Computed values

With RPBE//r2SCAN+rVV10, we obtain for the reaction SiH3* + H* → SiH2* + H2(g) (elimination from an adsorbed fragment; the group's H leaves with the other site's H) at two neighbouring atoms of a step's edge (Si-SiH3 and Si-H) on otherwise H-saturated Si(001)(2×1) containing SB steps without rebonding (4.73 nm² simulation cell) (remark: not checked against measurements) a ΔE$_{rxn}$ (separated products, best site found) of 0.92 eV.
With optB88-vdW//rev-vdW-DF2, we obtain for CH$_3$N(C)CH* dissociation into CH$_3$NCH* and C* on Rh(111) (remark: not checked against measurements) a ΔE$_r$ (each adsorbed species calculated separately) of -0.45 eV.
With r2SCAN+rVV10//rev-vdW-DF2, we obtain for the elementary step Mo(C$_6$H$_6$)(CO)$_3$* + O* → Mo(C$_6$H$_6$)(CO)$_2$* + CO$_2$* on Mo(110) (remark: this method puts whole depositions too far uphill) a ΔE$_r$ (each adsorbed species calculated separately) of 1.22 eV.
With RPBE//rev-vdW-DF2, we obtain for CCHCHCHCCHO(a) → CCHCHCHC(a) + HCO(a) on the iridium (211) surface (remark: not checked against measurements) a ΔE$_r$ (each adsorbed species calculated separately) of -0.69 eV.